r2SCAN+rVV10 gives LiGeSi3As4 (space group Cm) a ΔH_f of -0.19 eV per atom. r2SCAN+rVV10 predicts that Pb4Zr3TiO12 (space group I4mm) has a ΔH_f of -2.71 eV per atom.